Calculations on orthorhombic KO₆TaW [Ima2, no. 46] with r2SCAN+rVV10 yield an average volume per atom of 16 Å3/atom.